| Compound | Space group | System | Functional | net magnetic moment of the simulation cell (spin only) [μ_B] | Largest local spin magnetic moment μ_spin [μ_B] |
|---|---|---|---|---|---|
| Cs2InCl5 | I4mm | Cd substituting for In, 1 in 4 | PBEsol | 0.999 | 0.145 |
| zircon GdVO₄ | - | Y dopant on a Gd site, on 1 of 6 sublattice sites | N12 | 35 | 6.752 |